With DFT (r2SCAN), we obtain for In14Hf7Zr13N30 in Pm a net magnetic moment μ of 0.00 μB per atom.